| Crystal | System | Theory | Remark | Result |
|---|---|---|---|---|
| gaseous Al(NCO)2⁻ | singlet, anion of: bis(isocyanato)aluminium | ωB97X-D3(BJ) | - | aluminum–nitrogen distance (centre to ligand) 1.911 Å; ∠N–Al–N 95 degrees |
| monoclinic gallium oxide | gallium vacancy (V_Ga), on the Ga site with 4 O neighbours at a mean 1.84 Å, net spin 2 μB at charge +1 and 1 μB at charge 0 | HISS | the same atoms are lower as another defect; one charge is never the lowest (negative U); this method missed its lab check | donor level (0/+) above Ev 2.38 eV; donor level (0/+) below Ec 3.01 eV |
| bare (110) surface of rutile SnO2 | reaction Sn* + 2 Al(CH3)3(g) → [2 Al in Sn's place, with 2 CH3 adsorbed]* + Sn(CH3)4(g) at a top Sn atom (originally bonded to 5 O), 1.29 nm² cell | ωB97M-V//r2SCAN+rVV10 | not checked against measurements; a state may be metastable; sensitive to the slab's thickness | conversion-step reaction energy (negative = exothermic) -8.05 eV |
| Si(111)–Si3N4 interface | Si atom (bonded to 1 H at 1.48 Å and 3 N at 1.70 to 1.74 Å; 5.1 Å into the amorphous Si3N4 from the interface) in a stack | HSE06 ΔSCF | atoms' shifts narrowly missed their lab check; one small model of the interface; the frozen core made Si's shifts 12% too large in test molecules; includes this model's interface dipole | core-level shift (CLS) of Si 2p from its mean binding energy at interior sites of the silicon layer 1.97 eV |